First-principles data

Crystal	Symmetry	Theory	Result
monoclinic La(SeO4)F	#12	r²SCAN	elastic constant C44 7.1 GPa; elastic constant C55 22.2 GPa; elastic constant C66 3.3 GPa; elastic constant C15 8.8 GPa; elastic constant C25 -3.1 GPa; elastic constant C35 4.6 GPa
rhombohedral Ba2Pd6AuB	#166	r²SCAN	elastic constant C11 132 GPa; elastic constant C12 66.2 GPa; elastic constant C13 73.8 GPa; elastic constant C33 133 GPa; elastic constant C44 36.3 GPa; elastic constant C14 -11.8 GPa
rhombohedral CaGa2SnO6	#148	r²SCAN	elastic constant C15 -12.9 GPa
K(HF)(H2PO4)	P21/c	r²SCAN	elastic constant C44 15.6 GPa; elastic constant C55 13.1 GPa; elastic constant C66 11.0 GPa; elastic constant C15 3.2 GPa; elastic constant C25 1.1 GPa; elastic constant C35 -6.1 GPa
orthorhombic VNiAl	#63	r²SCAN	elastic constant C11 189 GPa; elastic constant C12 136 GPa; elastic constant C13 146 GPa; elastic constant C22 295 GPa; elastic constant C23 45.2 GPa; elastic constant C33 266 GPa
orthorhombic Ga2O3	#60	r²SCAN	elastic constant C44 83.5 GPa; elastic constant C55 120 GPa; elastic constant C66 127 GPa
monoclinic Ca3Au4Zn2	#12	r²SCAN	elastic constant C46 -1.0 GPa
NaCo2(SO3)2(OH)·H2O	P-1	r2SCAN+U+rVV10	elastic constant C11 134 GPa; elastic constant C12 38.4 GPa; elastic constant C13 32.8 GPa; elastic constant C22 72.5 GPa; elastic constant C23 41.4 GPa; elastic constant C33 90.0 GPa
triclinic C16H12N2O	#1	r2SCAN+rVV10	elastic constant C11 15.2 GPa; elastic constant C12 6.8 GPa; elastic constant C13 8.9 GPa; elastic constant C22 18.0 GPa; elastic constant C23 7.6 GPa; elastic constant C33 14.5 GPa
orthorhombic LaYNi10	#47	r²SCAN	elastic constant C44 58.4 GPa; elastic constant C55 71.7 GPa; elastic constant C66 72.2 GPa
orthorhombic PbVO3Cl	#62	r2SCAN+rVV10	elastic constant C44 37.9 GPa; elastic constant C55 18.6 GPa; elastic constant C66 4.6 GPa
TiCoIrAl	F-43m	r²SCAN	elastic constant C11 310 GPa; elastic constant C12 160 GPa; elastic constant C44 137 GPa
RhSb2	P21/c	r²SCAN	elastic constant C46 -24.4 GPa
cubic BiCu6O8	#225	r²SCAN	elastic constant C11 193 GPa; elastic constant C12 112 GPa; elastic constant C44 44.6 GPa
Zr4Ir7Ga6	Im-3m	r²SCAN	elastic constant C11 339 GPa; elastic constant C12 138 GPa; elastic constant C44 100 GPa
orthorhombic RuSbTe	#31	r²SCAN	elastic constant C11 152 GPa; elastic constant C12 95.5 GPa; elastic constant C13 53.8 GPa; elastic constant C22 198 GPa; elastic constant C23 69.1 GPa; elastic constant C33 268 GPa